First-principles data

With MACE-MPA-0 (machine-learned potential), we obtain for In5P3As2 [I-4m2] (-0.5% uniaxial strain along [100]) an E(ε) − E(0) of 0.155 meV per atom and a σ (uniaxial, tension positive) of -0.359 GPa. With DFT-PBE, we obtain for CuAu-I ordered In0.5Ga0.5As [P-4m2] a mean atomic volume of 26.6 Å³ per atom. Calculations on SbTaBi2I2 [P-6m2] with SevenNet-l3i5 (machine-learned potential) (remark: doubtful: it includes the strain energy of another functional's geometry) yield a heat of formation of 0.17 eV atom⁻¹. With GW (G₀W₀@PBEsol), we obtain for ordered Sc0.5In0.5N [P3m1] a computed lowest direct bandgap of 2.244 eV. Calculations on Ba2Ag2PAs [P-6m2] with PBE+D3 yield an incompressibility of 47 GPa. Calculations on Co3Pt2Cu3Al8 [Pmm2] (+2.4% biaxial strain in the (001) plane) with vdW-DF-C09 yield an electronic density of states near the Fermi level (within about 0.4 eV) of 0.398 states/eV per atom. Calculations on K3TaNb2O9 [P4/mmm] with DFT-PBEsol yield a CBM effective mass of 0.39 mₑ. With DFT-PBE, we obtain for SnScSbS4 [I-4m2] (remark: doubtful: it includes the strain energy of another functional's geometry) a heat of formation of -0.81 eV atom⁻¹. With DFT-PBEsol, we obtain for CaZnO2 [P3m1] (-2% biaxial strain in the (0001) plane) an E(ε) − E(0) of 8.721 meV per atom and an average in-plane stress (σ_xx + σ_yy)/2 (tensile > 0) of -5.969 GPa. Calculations on WMo3S6Te2 [Imm2] (+1.5% biaxial strain in the (010) plane) with r²SCAN+D3(BJ) yield a directionally averaged hole effective mass (harmonic mean) of 0.883 mₑ, an E(ε) − E(0) of 6.436 meV per atom and an average in-plane stress (σ_xx + σ_yy)/2 (tensile > 0) of 3.496 GPa. With DFT (LDA), we obtain for Mn3Co3S8 [R-3m] an electronic density of states near the Fermi level (within about 0.4 eV) of 0.699 states/eV per atom, a degree of spin polarisation around E_F of -0.01 % and a largest single-site spin moment (m_max) of 2.518 μB. With DFT-PBE, we obtain for ordered Hf0.5Ti0.5Si [P21/m] (+1% uniaxial strain along [010]) a mean atomic volume of 16.1 Å³ per atom.